First-principles data

| compound | space group | method | volume after relaxation with a machine-learning interatomic potential instead of DFT [Å³ per atom] | MLFF formation energy E_form of the MLFF-optimised structure without DFT re-optimisation [eV per atom] | MLIP energy above competing phases (MLIP-relaxed structure, no DFT relaxation) [meV per atom] |
|---|---|---|---|---|---|
| Ti4N5 | I4/m | a learned potential, on a structure that the potential relaxed and DFT didn't | 10.06 | -1.518 | 83 |
| Cs2MnI4 | I-42m | a learned potential, on a structure that the potential relaxed and DFT didn't | 46.00 | -1.379 | 46 |
| Mn₃Fe₂Ir₃B | P6̄2m, hexagonal | a learned potential, on a structure that the potential relaxed and DFT didn't | 12.24 | -0.169 | 105 |
| Be₅B₂F₁₆ | P4̄, tetragonal | a learned potential, on a structure that the potential relaxed and DFT didn't | 19.09 | -3.348 | 31 |
| Ti₂P₃ | Pnma, orthorhombic | a learned potential, on a structure that the potential relaxed and DFT didn't | 14.93 | -0.771 | 225 |
| VCo6Au | Amm2 | a learned potential, on a structure that the potential relaxed and DFT didn't | 11.80 | 0.037 | 100 |
| TmVTeO₆ | P4̄2₁m, tetragonal | a learned potential, on a structure that the potential relaxed and DFT didn't | 12.99 | -2.448 | 62 |
| LaNH₂Te | Pnma, orthorhombic | a learned potential, on a structure that the potential relaxed and DFT didn't | 18.68 | -1.015 | 1 |